Calculations on a (101̄)-oriented monoclinic Ag1 Hg1 P1 S4 surface (Pc, no. 7) (outermost layer S, subsurface AgHgP, from the bulk band edges) with DFT-r2SCAN yield an electron affinity (EA) of 4.62 eV.

Calculations on a (110)-oriented orthorhombic Hg1 P2 surface (Pna2₁, no. 33) (outermost layer Hg, subsurface Hg1 P2, from the bulk band edges) with DFT-HSE06 yield an electron affinity (EA) of 3.25 eV.

Calculations on the (101) surface of Y2Bi2O7 (P21) (ending in 3 O over Bi, BiO2, BiO, YO2, BiO, Y, YO2 and YO3, from the bulk band edges) with DFT-r2SCAN yield an electron affinity (EA) of 4.24 eV.

With DFT-HSE06, we obtain for a (001)-oriented orthorhombic cesium tellurate surface (Pnma, no. 62) (outermost layer O, subsurface CsTeO, from the bulk band edges) an electron affinity (EA) of 3.16 eV.

With DFT-HSE06, we obtain for the (001) surface of AgMg2InSe4 (I-42m) (ending in half a plane of Mg over 2 Se, from the bulk band edges) an electron affinity (EA) of 5.14 eV.

With r²SCAN+rVV10, we obtain for a (001)-oriented orthorhombic Cl1 Cu1 Hg1 S1 surface (Pmma, no. 51) (outermost layer Cl, subsurface Cu₂Hg, from the bulk band edges) an electron affinity (EA) of 4.64 eV.

Calculations on a (100)-oriented orthorhombic Ge2 N2 O1 surface (Cmc2₁, no. 36) (outermost layer a half-occupied layer of O, subsurface Ge, from the bulk band edges) with DFT-HSE06 yield an electron affinity (EA) of 6.26 eV.

With DFT-r2SCAN, we obtain for a (101̄)-oriented monoclinic rubidium fluorosulfite surface (P2₁/m, no. 11) (outermost layer S, subsurface 2 O, from the bulk band edges) an electron affinity (EA) of 2.10 eV.

With DFT-HSE06, we obtain for a (112̄)-oriented monoclinic Hf1 O5 Te1 surface (C2/c, no. 15) (outermost layer 2 O, subsurface O, from the bulk band edges) an electron affinity (EA) of 4.52 eV.

With DFT-HSE06, we obtain for the (11-20) surface of Sr6Ni5O15 (R32) (ending in 3 Sr over 3 O, from the bulk band edges) an electron affinity (EA) of 2.30 eV.

Calculations on the (110) facet of tolovkite (IrSbS) (outermost layer S, subsurface Ir, from the bulk band edges) with DFT-HSE06 yield an electron affinity (EA) of 3.53 eV.

With DFT-HSE06, we obtain for a (100)-oriented orthorhombic potassium permanganate surface (Pnma, no. 62) (outermost layer KO, subsurface O, from the bulk band edges) an electron affinity (EA) of 4.50 eV.

Calculations on a (114)-oriented tetragonal ordered Hf₀.₇₅Zr₀.₂₅O₂ surface (I4̄2m, no. 121) (outermost layer a half-occupied layer of O, subsurface a half-occupied layer of O and 2 Hf, from the bulk band edges) with DFT-HSE06 yield an electron affinity (EA) of 2.89 eV.

Calculations on a (001)-oriented monoclinic Cu2 F1 O4 P1 surface (C2/c, no. 15) (outermost layer a half-occupied layer of Cu, subsurface OF, 2 O, Cu, O, P, P, O, Cu, 2 O, OF, 2 Cu and OF, from the bulk band edges) with DFT-HSE06 yield an electron affinity (EA) of 4.46 eV.

With DFT-HSE06, we obtain for a (213̄0)-oriented wurtzite indium antimonide surface (outermost layer InSb, subsurface InSb, from the bulk band edges) an electron affinity (EA) of 4.36 eV. In experiments on InSb (F-43m), the electron affinity is 4.59 eV (300 K).

With DFT-r2SCAN, we obtain for a (001)-oriented monoclinic Al1 Nb1 O8 Sr4 surface (P2₁/c, no. 14) (outermost layer Sr, subsurface O, from the bulk band edges) an electron affinity (EA) of -0.06 eV.

Calculations on the (10-12) surface of Sr2CuAgAs2 (P-6m2) (ending in AgAs over 2 Sr, from the bulk band edges) with DFT-r2SCAN yield an electron affinity (EA) of 2.73 eV.

Calculations on the (100) facet of bodieite (Bi₂(SO₄)(TeO₃)₂) (outermost layer O, subsurface O and Bi, from the bulk band edges) with DFT-HSE06 yield an electron affinity (EA) of 2.83 eV.

Calculations on the (001) surface of VF5 (Pnma) (ending in F over F and 2 F, from the bulk band edges) with r²SCAN+rVV10 yield an electron affinity (EA) of 7.31 eV.

Calculations on a (010)-oriented monoclinic lanthanum phosphate surface (P2₁/c, no. 14) (outermost layer O, subsurface O and LaPO, from the bulk band edges) with DFT-r2SCAN yield an electron affinity (EA) of 1.96 eV.

Calculations on a (102̄)-oriented monoclinic As1 Bi1 Te3 surface (P2₁/m, no. 11) (outermost layer Te, subsurface BiTe, As and Te, from the bulk band edges) with DFT-HSE06 yield an electron affinity (EA) of 4.48 eV.

With DFT-HSE06, we obtain for a (001)-oriented triclinic Cu1 O8 V3 surface (P1̄, no. 2) (outermost layer Cu, subsurface O, from the bulk band edges) an electron affinity (EA) of 5.18 eV.

Calculations on the (010) surface of CuSnF6 (P-1) (ending in F over 2 F, from the bulk band edges) with DFT-r2SCAN yield an electron affinity (EA) of 7.34 eV.

Calculations on a (112)-oriented tetragonal tantalum borate surface (I4₁/amd, no. 141) (outermost layer O, subsurface O and TaB, from the bulk band edges) with DFT-r2SCAN yield an electron affinity (EA) of 4.15 eV.

Calculations on a (110)-oriented orthorhombic zirconium triselenide surface (Cmcm, no. 63) (outermost layer Se, subsurface Zr, from the bulk band edges) with DFT-HSE06 yield an electron affinity (EA) of 4.41 eV.

Calculations on a (101)-oriented tetragonal Ag1 F1 Sr1 Te1 surface (P4/nmm, no. 129) (outermost layer Te, subsurface AgF, from the bulk band edges) with DFT-HSE06 yield an electron affinity (EA) of 3.25 eV.

With DFT-HSE06, we obtain for a (131)-oriented monoclinic Mg6 S1 Se5 surface (C2/m, no. 12) (outermost layer Mg6 S1 Se5, subsurface Mg6 S1 Se5, from the bulk band edges) an electron affinity (EA) of 2.80 eV.

With r²SCAN+rVV10, we obtain for the (11-1) surface of Cu2MgSiTe3S (Cm) (ending in half a plane of Mg over Te, from the bulk band edges) an electron affinity (EA) of 3.69 eV.

Calculations on the (10-1) surface of BiAl(BO3)2 (C2) (ending in O over O and O, from the bulk band edges) with DFT-HSE06 yield an electron affinity (EA) of 3.69 eV.

Calculations on the (101) surface of Al2SbP (I-42d) (ending in half a plane of Al over Sb, from the bulk band edges) with r²SCAN+rVV10 yield an electron affinity (EA) of 3.88 eV.

With DFT-HSE06, we obtain for the (-112) surface of BaC2O4 (P-1) (ending in 2 O (out of BaO2) over Ba (out of BaO2) and O, from the bulk band edges) an electron affinity (EA) of 2.86 eV.

Calculations on a (001)-oriented monoclinic Ca2 Ni1 O6 Ru1 surface (C2/m, no. 12) (outermost layer O, subsurface Ca, from the bulk band edges) with DFT-HSE06 yield an electron affinity (EA) of 4.41 eV.